Calculated properties

We ran DFT (PBE) on the (010) face of WVO4 (Cmmm) (t_film = 3.4 Å) and found that its electronic DOS in a window of about ±0.2 eV centered on the Fermi energy is 0.697 states/eV per atom, its DOS spin polarization near E_F is 63.75 % and its largest single-site spin moment (m_max) is 2.083 Bohr magnetons.